1. Ca2Fe2O7 (space group Fd-3m, No. 227): r²SCAN+U mean Bader atomic volume of calcium 11.0 Å³, mean Bader atomic volume of iron 6.5 Å³, mean Bader atomic volume of oxygen 12.5 Å³
2. Cs2MgHF3 (space group Immm, No. 71): r2SCAN mean Bader atomic volume of cesium 33.2 Å³, mean Bader atomic volume of magnesium 5.2 Å³, mean Bader atomic volume of hydrogen 12.8 Å³, mean Bader atomic volume of fluorine 15.3 Å³
3. Ca2Mn2O2SeS (space group Cm): r2SCAN mean Bader atomic volume of calcium 13.1 Å³, mean Bader atomic volume of manganese 13.4 Å³, mean Bader atomic volume of oxygen 16.1 Å³, mean Bader atomic volume of selenium 34.1 Å³, mean Bader atomic volume of sulfur 31.1 Å³
4. Ag2As2O7 (space group C2/m, No. 12): r2SCAN mean Bader atomic volume of silver 16.7 Å³, mean Bader atomic volume of arsenic 7.8 Å³, mean Bader atomic volume of oxygen 15.0 Å³
5. Y2MgPd2 (space group P4/mbm, No. 127): r2SCAN mean Bader atomic volume of yttrium 16.6 Å³, mean Bader atomic volume of magnesium 12.7 Å³, mean Bader atomic volume of palladium 32.7 Å³
6. Sr2PaSe4 (space group Pbam, No. 55): r²SCAN+rVV10 mean Bader atomic volume of strontium 19.9 Å³, mean Bader atomic volume of protactinium 21.6 Å³, mean Bader atomic volume of selenium 37.6 Å³
7. Ta2Pd (space group P4/nmm, No. 129): r2SCAN mean Bader atomic volume of tantalum 16.6 Å³, mean Bader atomic volume of palladium 17.6 Å³
8. La3GaSi (space group P21/m, No. 11): r2SCAN mean Bader atomic volume of lanthanum 26.6 Å³, mean Bader atomic volume of gallium 30.0 Å³, mean Bader atomic volume of silicon 30.8 Å³